Computed values

Formula; Space group; Functional; Volume [Å³/atom]
rhombohedral Co₂Y₂La; R3̄m, rhombohedral; DFT (PBEsol); 24.3